{"formula": "NbHfPt2Te8", "sg": "C2/m", "xc": "HSEsol", "density of states within about 0.4 eV of the Fermi level [states/eV per atom]": 0.334}
{"formula": "Li2ZnBr2I2", "sg": "P1", "xc": "DFT-PBEsol", "density [g/cm³]": 3.895, "mean distance to the nearest neighbour [Å]": 2.501, "lattice constant a [Å]": 5.839, "lattice constant b [Å]": 5.962, "lattice constant c [Å]": 7.255, "mean distance from the Li site to its 4 nearest neighbours [Å]": 2.639}